crystal; symmetry; system; method; remark; result
Si2N2O; Cmc21; Bi on Si's site, charge 0, spin 1/2, about C1 symmetry; DFT-HSE06; -; "total bismuth spin population 0.22 electrons; total nitrogen spin population 0.45 electrons; total oxygen spin population 0.31 electrons; total silicon spin population 0.02 electrons"
amorphous In-Zn-O with In:Zn = 5:1; -; In atom (bonded to 5 O at 2.06 to 2.17 Å), quenched sample no. 3, free of defects; HSE06 on r2SCAN geometries; "such values missed their lab check, which had only other elements; a learned potential made the glass"; QCC C_Q for In-115 247 MHz
wurtzite CdSe (P63mc) with Cl on 1.39% of the Se sites (2.4×10²⁰ cm⁻³); -; periodic array of neutral dopants, at the undoped r2SCAN+rVV10 lattice, no spin-orbit coupling; LAK on r2SCAN geometries; not checked against measurements; no. of mobile electrons per dopant atom 1
4H-carborundum; -; point defect Os_{Si}, 4H polytype, charge -1, spin 1/2, on the hexagonal site of Si, about Cs symmetry, nucleus: Si with 4 C at 1.87 to 1.90 Å, 3.09 Å from the atom with the most spin; DD-PBE0 on HSE06 geometries; the isotropic part lacks core polarization; "²⁹Si a_iso -23.0 MHz; anisotropic part b of the silicon-29 hyperfine interaction (where A∥ = a + 2b) -1.38 MHz"
Ni(CH₂CHCH₂)* → Ni* + CH₂CHCH₂* step on a NiSi₂(111) surface terminated by Si and precovered with 7.8 Si atoms per nm²; -; A = 1.15 nm²; optB88-vdW//rev-vdW-DF2; "the same calculation in rev-vdW-DF2 missed its lab check on clean surfaces' barriers; the saddle has no imaginary mode on a rigid slab; DFT didn't follow the whole path; the clean surface's value is doubtful; it binds differently on the clean surface"; transition-state destabilization relative to the clean surface, both energies referenced to the gas (positive = less stable) 0.54 eV
F-terminated Si₀.₅Ge₀.₅(100)-(2×1) with one F per dimer atom; -; etch step (*Ge)2(*GeF)SiF + F2(g) → (*Ge)(*GeF)SiF2 + *GeF (F2 breaking the Si-Ge back bond), site: Si, initial bonds: F 1.59 Å, Ge 2.38 Å, Ge 2.38 Å, Ge 2.46 Å, bond broken: 2.38 Å, cell area: 1.22 nm²; RPBE//r2SCAN+rVV10; "not checked against measurements; one random arrangement of the alloy"; product energy relative to the separated reactants -5.66 eV
amorphous In-Zn-O with In:Zn = 1:2; -; "O atom (bonded to 2 In and 2 Zn; 3.33 Å from the defect) at interstitial H (charge -1; as H on metal; nearest metals Zn at 1.6 Å, Zn at 1.9 Å, In at 2.2 Å, Zn at 3.0 Å and In at 3.4 Å)"; HSE06 on r2SCAN geometries; "such values missed their lab check; a learned potential made the glass; usually not the lowest form at this charge"; C_Q(¹⁷O) 2.61 MHz
amorphous In-Ga-Zn oxide (In:Ga:Zn = 3:2:1); -; In atom (bonded to 6 O at 2.10 to 2.26 Å), defect-free, quenched sample 7; DFT-r2SCAN; "such values missed their lab check, which had only other elements; a learned potential made the glass"; "QCC C_Q for In-115 166 MHz; η (EFG) 0.52"
polar o-phase (Pca21) Hf₀.₅Zr₀.₅O₂ (101) film with 8 layers of metal ions and vacuum on both sides; -; 1 O²⁻ per 74 Å² in excess on the positive surface with an equal deficit on the negative surface, 1×2 cell, Hf and Zr occupying alternate planes, polar along c; r2SCAN+rVV10; not checked against measurements; "bond length averaged over cation layer 1 counting inward from the face toward which the polarization points 2.046 Å; bond length averaged over cation layer 2 counting inward from the face toward which the polarization points 2.126 Å; bond length averaged over cation layer 3 counting inward from the face toward which the polarization points 2.139 Å; bond length averaged over cation layer 4 counting inward from the face toward which the polarization points 2.139 Å; bond length averaged over cation layer 5 counting inward from the face toward which the polarization points 2.141 Å; bond length averaged over cation layer 6 counting inward from the face toward which the polarization points 2.139 Å"
a-Si₃N₄ with 4.3 F/nm² and 4.3 NH/nm²; -; N atom (bonded to 2 C, and to Si of the surface) of intact adsorbed pyridine, surface coverage 0.86 nm⁻²; r2SCAN ΔSCF on r2SCAN+rVV10 geometries; "not checked against measurements; one small patch, and a learned potential made the glass; the surface is metastable, as it has a lower form; less sure, as electrons probably drifted into a level that the hole pulls down"; "ΔEB(N 1s) vs. N bonded to 2 C in the free pyridine molecule 1.17 eV; final-state (screening) part of the N 1s shift (relative to N bonded to 2 C in gaseous pyridine) -1.47 eV"
OH-terminated α-cristobalite SiO₂(101) with 4.9 OH nm⁻² as single silanols; -; "reaction O-WCl5* + NH3 → O-WCl4(NH2)* + HCl (co-reactant's ligand exchange; following O-H* + WCl6 → O-WCl5* + HCl; the grafted W is bonded to one O of the surface), simulation cell of area 1.63 nm²"; r2SCAN+rVV10; -; "ΔZPE‡ relative to the adsorbed pre-reaction complex 0.00 eV; ZPE(TS) − ZPE(separated reactants) 0.07 eV; zero-point correction to the adsorption energy of the unreacted molecule 0.08 eV; ZPE correction to the reaction energy from separated reactants to separated products -0.06 eV"
Ru(0001), with a full layer of H in fcc hollows; -; "C atom (in C16H41HfN4, which has no bond to the surface; bonded to 2 H, N and C; C-N 1.46 Å, C-C 1.53 Å; one of 5 alike) of reacted Hf(NEt2)4 (turned into C16H41HfN4 (with H from the slab, with no bond to the surface)), coverage 0.63 per nm²"; r2SCAN ΔSCF on r2SCAN+rVV10 geometries; "not checked against measurements; other products may be lower"; initial-state part of the C 1s shift (relative to C bonded to 2 H, N and C in gaseous Hf(NEt2)4, a mean over 8 such atoms, after adding the adsorbate-free surface's work function) 1.81 eV